Calculated properties

MnRhZn₄ (space group Immm)
functional: r²SCAN
mean Bader charge (Mn): 0.64 e
mean Bader charge (Rh): -0.75 e
mean Bader charge (Zn): 0.03 e